First-principles data

Q: What does rev-vdW-DF2 give for WOF4 on Si-terminated tetragonal WSi2(112)?
A: The shortest interfacial W–Si bond, adsorbate W to surface Si is 3.07 angstrom, the longest W-F bond length in the adsorbate is 1.88 angstrom and the W-O bond length of the adsorbed species is 1.70 angstrom.